With DFT-r2SCAN, we obtain for scandium nitride (Sc8N7) (Fm-3m, #225) a modulus of rigidity of 148 GPa and an elastic modulus of 352 GPa. With r²SCAN+rVV10, we obtain for KPtGa6 intermetallic (P4/mmm, #123) a modulus of rigidity of 29 GPa and an elastic modulus of 77 GPa. Calculations on barium copper niobium oxide (Ba2CuNbO6) (Fm-3m, #225) with DFT-r2SCAN yield a modulus of rigidity of 87 GPa and an elastic modulus of 218 GPa. Calculations on TiTaWC3 (P3m1) with DFT-r2SCAN yield a modulus of rigidity of 218 GPa and an elastic modulus of 535 GPa.